GaN, point defect Ta_Ga, charge +1, spin 1/2, about Cs symmetry, nucleus: Ga with 4 N at 1.93 to 1.97 Å, 3.19 Å from the atom with the most spin by DD-PBE0 on HSE06 geometries -> quadrupole coupling eQVzz/h of ⁶⁹Ga 11.8 MHz, net spin on the atom (in its Voronoi cell) 0.014 electrons